| Compound | Symmetry | System | measured | Method | Remark | CBM depth below vacuum [eV] |
|---|---|---|---|---|---|---|
| monoclinic CrAgP2S6 | #13 | freestanding sheet, 2L | - | HSE03 | not the ground state | 4.56 |
| rhombohedral SnPbSSe(10-10) | #166 | thickness t = 4.8 Å | - | DFT (PBEsol) | doubtful: a label or description may not fit the structure that was computed | 4.17 |
| Sn2S3 | - | v_S^0 defect (4-fold site) in a sheet, 30-site supercell | - | HISS | - | 4.44 |
| tetragonal Ga2Sc4O(100) | #139 | thickness t = 4.2 Å | - | HSE06 hybrid DFT | doubtful: this k-mesh is coarse for a metal | 2.62 |
| monoclinic K5H3F2(100) | #12 | thickness t = 11.1 Å | - | DFT (PBEsol) | - | 0.93 |
| triclinic Bi2ZnF12 | #2 | freestanding sheet, layer number N = 1 | - | BEEF-vdW | - | 8.24 |
| monoclinic In2CaBa2Sb4(010) | #12 | thickness t = 5.1 Å | - | r2SCAN meta-GGA | - | 3.36 |
| BeZn2Te3 | Imm2 | (100) surface, 6.3 Å film | - | DFT (PBEsol) | - | 3.92 |
| hexagonal CuNbSe2(11-20) | #186 | thickness t = 3.5 Å | - | HSE06 hybrid DFT | doubtful | 4.63 |
| rhombohedral ordered Cd0.25Zn0.75Te(11-20) | #160 | thickness t = 10.9 Å | - | HLE16 | - | 4.35 |
| ScPS4 | - | v_S^0 defect (site 4 of 4) in a sheet, 36-site supercell | - | N12-SX | doubtful | 4.06 |
| orthorhombic WLa2N4(010) | #70 | thickness t = 5.3 Å | - | HISS | - | 2.87 |
| monoclinic In2SSe2 | #12 | freestanding sheet, 2L | - | r²SCAN+D3(BJ) | - | 4.57 |
| rhombohedral GaP(0001) | #166 | thickness t = 6.4 Å | GaP (F-43m): electron affinity = 4 eV (300 K) | r2SCAN meta-GGA | - | 2.85 |
| HgZnSe2 | I-42d | (110) surface, 10.4 Å film | - | DFT (PBEsol) | - | 4.54 |
| M-type TaGdO4(110) | #15 | thickness t = 9.6 Å | - | HSEsol | - | 0.97 |